{"compound": "trigonal GaSi2As", "space_group": "P3m1, trigonal", "method": "r2SCAN meta-GGA", "mass density [g cm⁻³]": 3.89, "decomposition energy (negative if stable) [meV per atom]": 33, "cohesive energy [eV per atom]": 3.95}
{"compound": "rutile-type cobalt(II) fluoride", "method": "r²SCAN+U", "mass density [g cm⁻³]": 4.58, "decomposition energy (negative if stable) [meV per atom]": -367, "experiment": "density 4.46 g/cm³ (tetragonal)"}
{"compound": "monoclinic ZnSr2TeO6", "space_group": "C2/m, monoclinic", "method": "r2SCAN meta-GGA", "mass density [g cm⁻³]": 6.13, "decomposition energy (negative if stable) [meV per atom]": 6, "cohesive energy [eV per atom]": 4.67}
{"compound": "hexagonal calcium yttrium platinum arsenide CaY2PtAs3", "space_group": "P63/mmc, hexagonal", "method": "r2SCAN meta-GGA", "mass density [g cm⁻³]": 6.41, "decomposition energy (negative if stable) [meV per atom]": 114, "cohesive energy [eV per atom]": 4.93, "electronic density of states at the Fermi level N(E_F) [per eV per atom]": 0.45}